DFT results

According to DFT-HSE06, oxygen vacancy with incorporated hydrogen near the interface between amorphous SiO2 and the amorphous InGaZnO4 beneath it (0.3 Å into the amorphous SiO2 from interface 1) (remark: one site in one model; a nearby site is lower; a lower state of another sort isn't counted; not checked against measurements) has a binding energy (positive if bound) relative to interstitial H 4.1 Å into the amorphous SiO2 (Fermi level at the CBM of amorphous InGaZnO4) of 1.46 eV.